At the DFT (PBEsol) level, lead orthogermanate (space group I4/mmm, #139) (remark: doubtful: the cell is unstable against strain in DFT) shows a C11 of 191.7 GPa, a C12 of 81.25 GPa, a C13 of 80.72 GPa, a C33 of 182.3 GPa and a C44 of -25.02 GPa.
According to MACE-MPA-0 (machine-learned potential), MgPbZn2Se4 (space group I-42m, #121) has a C11 of 49.42 GPa, a C12 of 35.20 GPa, a C13 of 36.82 GPa, a C33 of 53.45 GPa and a C44 of -1.10 GPa.
According to SevenNet-0 (machine-learned potential), Cr3Ir (space group Pm-3m, #221) has a C11 of 170.4 GPa, a C12 of 192.0 GPa and a C44 of 53.78 GPa.
At the SevenNet-l3i5 (machine-learned potential) level, Li2AlH5 (space group P4/mmm, #123) (remark: doubtful: the cell is unstable against strain in DFT) shows a C11 of 90.61 GPa, a C12 of 4.95 GPa, a C13 of 16.40 GPa, a C33 of 114.9 GPa and a C44 of -32.51 GPa.
At the DFT (r2SCAN) level, InBr2I (space group P63/mmc) (on the lattice of TlBr2I) shows a C11 of 8.46 GPa, a C12 of 7.06 GPa, a C13 of 11.50 GPa, a C33 of 23.22 GPa and a C44 of -1.23 GPa.
At the SevenNet-l3i5 (machine-learned potential) level, Fe5PbAl4 (space group P4/mmm, #123) shows a C11 of 246.6 GPa, a C12 of 121.4 GPa, a C13 of 124.0 GPa, a C33 of 234.9 GPa and a C44 of -31.59 GPa.
At the DFT (r2SCAN) level, cesium metaarsenite (space group P3_121, #152) (remark: doubtful: the cell is unstable against strain in DFT) shows a C11 of 4.14 GPa, a C12 of 40.72 GPa, a C13 of 4.11 GPa, a C33 of 44.62 GPa and a C44 of 10.18 GPa.
According to DFT (PBEsol), RuFe3Zn4 (space group P4/mmm) (remark: doubtful: the cell is unstable against strain in DFT) has a C11 of 144.7 GPa, a C12 of 173.7 GPa, a C13 of 141.8 GPa, a C33 of 255.5 GPa and a C44 of 102.1 GPa.
According to DFT (PBEsol), MgTaRuAu (space group F-43m, #216) (remark: doubtful: the cell is unstable against strain in DFT) has a C11 of 175.2 GPa, a C12 of 191.1 GPa and a C44 of 68.13 GPa.
According to PET-OMat-S (machine-learned potential), PdGaSn (space group R3m, #160) has a C11 of 78.18 GPa, a C12 of 65.43 GPa, a C13 of 49.22 GPa, a C33 of 130.0 GPa and a C44 of -15.65 GPa.
At the DFT (PBEsol) level, Cu4N (space group Pm-3m, #221) (constrained to the Co4N lattice) (remark: doubtful: two programs disagree under PBEsol) shows a C11 of 478.3 GPa.
At the PET-OMat-S (machine-learned potential) level, LiAg2TlSe2 (space group P-3m1, #164) (remark: doubtful: the cell is unstable against strain in DFT) shows a C11 of 48.99 GPa, a C12 of 51.17 GPa, a C13 of 20.42 GPa, a C33 of 40.47 GPa and a C44 of 0.93 GPa.
At the PET-OMat-S (machine-learned potential) level, In4Sn3 (space group R-3m, #166) (remark: doubtful: it relaxed to a cell whose proportions differ from the given one's by over 8%) shows a C11 of 51.17 GPa, a C12 of 30.97 GPa, a C13 of 24.17 GPa, a C33 of 34.79 GPa and a C44 of 21.42 GPa.
According to PET-OMAD-S (machine-learned potential), RbCl3 (space group R-3m, #166) has a C11 of 14.16 GPa, a C12 of 10.42 GPa, a C13 of 7.92 GPa, a C33 of 18.38 GPa and a C44 of 0.29 GPa.
According to DFT (PBEsol), ScPt2Cd (space group Fm-3m, #225) (remark: doubtful: the cell is unstable against strain in DFT) has a C11 of 131.8 GPa, a C12 of 171.6 GPa and a C44 of 80.33 GPa.
At the MACE-MPA-0 (machine-learned potential) level, Pd9AuSn2 (space group P-3m1, #164) shows a C11 of 222.9 GPa, a C12 of 126.3 GPa, a C13 of 94.18 GPa, a C33 of 262.9 GPa and a C44 of 18.65 GPa.
According to MACE-MPA-0 (machine-learned potential), PdCoSn6 (space group R-3) (remark: doubtful: the cell is unstable against strain in DFT) has a C11 of 76.65 GPa, a C12 of 78.46 GPa, a C13 of 55.85 GPa, a C33 of 61.88 GPa and a C44 of -155.7 GPa.
According to PET-OMAD-S (machine-learned potential), Bi5CN4 (space group I4/m) has a C11 of 37.28 GPa, a C12 of 31.00 GPa, a C13 of 68.35 GPa, a C33 of 173.9 GPa and a C44 of 45.72 GPa.
According to PET-OMat-S (machine-learned potential), Cs3TaSeTe3 (space group R3m, #160) has a C11 of 13.04 GPa, a C12 of 6.83 GPa, a C13 of 7.33 GPa, a C33 of 17.05 GPa and a C44 of 4.48 GPa.
According to SevenNet-0 (machine-learned potential), NbSe (space group P4/nmm) (remark: doubtful: it relaxed to a cell whose proportions differ from the given one's by over 8%) has a C11 of 124.3 GPa, a C12 of 42.62 GPa, a C13 of -6.42 GPa, a C33 of 10.61 GPa and a C44 of -6.25 GPa.
At the SevenNet-0 (machine-learned potential) level, TaPd (space group P4/nmm, #129) shows a C11 of 218.6 GPa, a C12 of 223.8 GPa, a C13 of 180.2 GPa, a C33 of 266.4 GPa and a C44 of 32.23 GPa.
According to DFT (PBEsol), CoAgSb6 (space group R-3, #148) (remark: doubtful: the cell is unstable against strain in DFT) has a C11 of 69.21 GPa, a C12 of 99.41 GPa, a C13 of 52.34 GPa, a C33 of 87.42 GPa and a C44 of 23.70 GPa.
At the SevenNet-0 (machine-learned potential) level, Ca3Nb2O8 (space group R-3m, #166) shows a C11 of 104.4 GPa, a C12 of 57.81 GPa, a C13 of 72.49 GPa, a C33 of 213.2 GPa and a C44 of -77.60 GPa.
According to DFT (PBEsol), CrIr2Sn (space group Fm-3m, #225) (remark: doubtful: the cell is unstable against strain in DFT) has a C11 of 186.3 GPa, a C12 of 253.8 GPa and a C44 of 129.2 GPa.